Simulation summary

r2SCAN+U+rVV10 predicts that Ca4FeO5 (R-3m) has an enthalpy of formation of -2.9 eV atom⁻¹.

r2SCAN+U gives Fr2NiCl4 (Cmcm) an enthalpy of formation of -1.7 eV atom⁻¹.

PBE gives Cs2SrOsO6 (Fm-3m) an enthalpy of formation of -1.7 eV atom⁻¹.

PBE predicts that CsAlF4 (cesium tetrafluoroaluminate) (I4_1/a) has an enthalpy of formation of -3.3 eV atom⁻¹.

r2SCAN gives VFe3N (P4/mmm) an enthalpy of formation of -0.4 eV atom⁻¹.

When Li2HfO3 (C2/c) is measured, the formation enthalpy is -1774 kJ/mol (monoclinic, 298 K). r2SCAN0 gives Li2HfO3 (C2/c) an enthalpy of formation of -3.0 eV atom⁻¹.

r2SCAN gives Zn2GaPN4 (I-42m) an enthalpy of formation of -0.6 eV atom⁻¹.

PBE gives BaCa2FeTe4Br (I4/mcm) an enthalpy of formation of -1.2 eV atom⁻¹.

r2SCAN gives K2Mn5As4 (P-4m2) an enthalpy of formation of -0.6 eV atom⁻¹.

PBE gives MgTa2B6 (P6/mmm) an enthalpy of formation of -0.5 eV atom⁻¹.

HSEsol predicts that Ag3Mg8Al3S14 (C2/m) has an enthalpy of formation of -1.3 eV atom⁻¹.

r2SCAN predicts that BaMn2N2 (P-3m1) has an enthalpy of formation of -0.6 eV atom⁻¹.

r2SCAN+rVV10 gives TlCo2SbO6 (R-3) (no spin) an enthalpy of formation of -1.3 eV atom⁻¹.

r2SCAN+rVV10 predicts that Bi25O24Cl27 (Pm) has an enthalpy of formation of -1.5 eV atom⁻¹.

r2SCAN gives CrCoAs (P-62m) (non-spin-polarized) an enthalpy of formation of 0.1 eV atom⁻¹.

r2SCAN+rVV10 gives K2AgVSe4 (Fddd) an enthalpy of formation of -0.8 eV atom⁻¹.

PBE0 gives RbAlW2O8 (rubidium aluminum tungstate) (P-1) an enthalpy of formation of -2.4 eV atom⁻¹.

r2SCAN predicts that MoOs5Si4 (P4mm) has an enthalpy of formation of -0.2 eV atom⁻¹.

r2SCAN+rVV10 predicts that RhTe6Cl3 (R-3c) has an enthalpy of formation of -0.5 eV atom⁻¹.

r2SCAN gives RuPtGa2 (Fm-3m) an enthalpy of formation of -0.5 eV atom⁻¹.

r2SCAN predicts that Pr3Ru3I (P-62m) has an enthalpy of formation of -0.5 eV atom⁻¹.

r2SCAN gives EuSiO3 (europium(II) metasilicate) (P2_12_12_1) an enthalpy of formation of -3.2 eV atom⁻¹.

r2SCAN predicts that Li2EuGe (Pmmn) has an enthalpy of formation of -0.5 eV atom⁻¹.

r2SCANh predicts that KLiS (P4/nmm) has an enthalpy of formation of -1.4 eV atom⁻¹.